DFT results

ScNaSnS₄ (space group Imma), on the lattice of ScAgSnS4 / PBEsol (remark: doubtful) / directionally averaged hole effective mass (harmonic mean) 0.538 m₀
silicon carbide (space group P3m1), +1.5% shear strain between [11-20] and [0001] / r²SCAN / directionally averaged hole effective mass (harmonic mean) 0.597 m₀ / median of the optical transition energies 8.001 eV / energy relative to the unstrained structure 1.264 meV/atom / shearing stress 2.616 GPa; vs expt.: unstrained SiC (4H, P63mc): hole mass = 1 m_e (300 K)
rocksaline MgWN₂, +2% biaxial strain in the (0001) plane / MN12-L / directionally averaged hole effective mass (harmonic mean) 0.359 m₀
PbCd₂S₃ (space group P3m1) / HSE06 (remark: doubtful) / directionally averaged hole effective mass (harmonic mean) 0.856 m₀
AgHS (space group Aem2) / HLE17 / directionally averaged hole effective mass (harmonic mean) 0.754 m₀
Y₂CuAgSe₄ (space group Pm), +2.4% biaxial strain in the (001) plane / PBEsol / directionally averaged hole effective mass (harmonic mean) 0.368 m₀ / energy relative to the unstrained structure 8.672 meV/atom / avg. in-plane stress (+ = tension) 2.434 GPa
RbCrS₂O₈ (space group P3̄), on the lattice of KCrS2O8 / HSE06 (remark: doubtful) / directionally averaged hole effective mass (harmonic mean) 7.336 m₀
K2AuCuSe2 (space group C2/m), +0.75% biaxial strain in the (010) plane / PBEsol (remark: doubtful) / directionally averaged hole effective mass (harmonic mean) 0.370 m₀